SevenNet-l3i5 (machine-learned potential) predicts that Sc2GaAlAs4 [Amm2] has a V/N of 26.6 Å³ per atom.
HSEsol gives a (010)-oriented surface of SiSn [Pnnm] (slab thickness 12.7 Å, H-passivated) a calculated minimum direct band gap of 1.440 eV.
r2SCAN predicts that InAl2As2Sb [Pm] has a unit cell dimension a of 7.322 Å, a lattice parameter b of 4.225 Å and a c lattice constant of 10.37 Å.
r2SCAN predicts that a (110)-oriented surface of W2IrPt [P4/mmm] (t_film = 3.9 Å) has an E_surf of 3.01 J m⁻².
r2SCAN+rVV10 gives a sheet of H2CoO2 [P-3m1] (3 layers) a magnetic moment of 0.60 μB/atom.
r2SCAN+rVV10 predicts that a (010)-oriented surface of TiPtGe2 [Pmc21] (t_film = 12.9 Å) (remark: doubtful: it includes the strain energy of another functional's geometry) has an E_surf of 1.66 J m⁻².
r2SCAN gives a (11-20)-oriented surface of KRhTe2 [R3m] (t_film = 8.2 Å) an ionization potential (IP) of 3.69 eV.
r2SCAN predicts that the (010) surface of ScZr2Au6 [C2/m] (15.3 Å film) has a density of electronic states g(E) within roughly 0.2 eV on either side of the Fermi level of 0.433 states/eV per atom.
HSE06 predicts that a (100)-oriented surface of La2ScGe2 [P4/mbm] (t_film = 7.5 Å) has a density of electronic states g(E) within roughly 0.2 eV on either side of the Fermi level of 0.901 states/eV per atom.
MACE-MPA-0 (machine-learned potential) gives a neutral Se-on-S antisite (site 2 of 2) in Pb4S3Se [R-3m] (32-atom cell, from the pure elements) a formation energy E_f of -0.06 eV.
PBEsol predicts that a (110)-oriented surface of Mg3RhAg2 [P4/mmm] (t_film = 11.2 Å) has a WF of 4.07 eV.
r2SCAN predicts that CaPbTe2 [P4/mmm] has a unit cell dimension a of 4.579 Å, a c lattice constant of 6.474 Å, a density of 6.147 g/cm³, a mean nearest-neighbour distance of 3.237 Å and a mean nearest-neighbour (NN) distance of tellurium for a coordination number of 6 of 3.238 Å.
HISS predicts that Ag7Cu2 [C2/m] has a density of electronic states g(E) within roughly 0.4 eV on either side of the Fermi level of 0.215 states/eV per atom.
r2SCAN gives Mn3FeB4 [Pc] a magnetic moment of 1.01 μB/atom.
rev-vdW-DF2 predicts that a freestanding sheet of Hf3TaS2Se6 [P2/m] (2 layers thick) has a calculated band-gap energy of 0.00 eV.
optB88-vdW predicts that the (001) surface of V3B3C [Cmcm] (4.4 Å film) has a density of electronic states g(E) within roughly 0.2 eV on either side of the Fermi level of 0.565 states/eV per atom.